Computed values

| formula | space group | case | method | remark | result | observed |
|---|---|---|---|---|---|---|
| AgCu2Sn | Amm2 | - | PET-OMat-S (machine-learned potential) | - | lowest optical phonon frequency at Γ (imaginary shown as negative) 47.91 cm⁻¹ | - |
| Hf2TiVN | P4/mmm | on the lattice of Hf2TiTaN | PBEsol | - | mean nearest-neighbor separation 2.305 Å; average distance from the V site to its 12 nearest neighbors 3.056 Å | - |
| trigonal CrCdGaF6 | P312, #149 | - | r2SCAN+rVV10 | - | mh* (harmonic average over directions) 1.814 mₑ; largest local magnetic moment (spin contribution) 2.556 μB | - |
| orthorhombic BaTa2O6 | Pbam, #55 | - | PBEsol | - | εs 41.0 | BaTa2O6 (phase not stated): static permittivity 22 (film) |
| cubic NiCu | Pm-3m, #221 | - | WC | - | electronic density of states near the Fermi level (within about 0.2 eV) 1.943 states/eV per atom; mean Fermi velocity ⟨vF⟩ 1.710 10⁵ m/s; largest local magnetic moment (spin contribution) 0.002 μB | - |
| rhombohedral TaNbCN | R3m, #160 | - | PBEsol+DMFT | - | largest local d moment surviving at long times in the paramagnet 0.046 μB; largest instantaneous d-electron local moment 1.639 μB; quasiparticle mass enhancement factor m*/mb 1.048 | - |
| B2NP | P-4m2 | - | PBEsol | doubtful | ε∞ (isotropic average) 8.465; directionally averaged long-wavelength refractive index 2.909 | - |
| orthorhombic ordered Sn0.75Si0.25O2 | Cmmm, #65 | - | LAK | - | cell volume per atom 11.0 Å³/atom | - |
| orthorhombic FeNi4 | Immm, #71 | biaxially strained by +3% in the (100) plane, cell otherwise fixed | r2SCAN | - | calculated bandgap 0.00 eV | - |
| tetragonal Nb2In | I4/mmm, #139 | - | PBEsol | - | c13 101.2 GPa; c33 191.8 GPa; c44 85.41 GPa; direction-averaged ωp 3.973 eV; intraband plasma frequency ωp (E ∥ ab) 4.573 eV; (ρλ)_avg over directions 12.21 10⁻¹⁶ Ω m² | - |
| AgYScAl | F-43m | on the lattice of MgYScAl | HISS | - | calculated bandgap 0.00 eV | - |
| tetragonal ZrZnAg | P4/nmm, #129 | - | MACE-MPA-0 (machine-learned potential) | - | cell volume per atom 18.6 Å³/atom | - |